Co substituting for Cu at the coincidence interface of Al-terminated θ-CuAl₂(001) with Ta-terminated WC-type TaN(0001), area per solute 1.08 nm², supercell with 3:15 surface cells, rotation angle 15°, in-plane strains in TaN of 0.1% and -3.7% by RPBE (remark: not checked against measurements; an idealized interface, with no sites tried inside the TaN) → ΔE_seg for the lowest-energy segregation site, bulk CuAl₂ substitutional reference (negative = attractive) -0.36 eV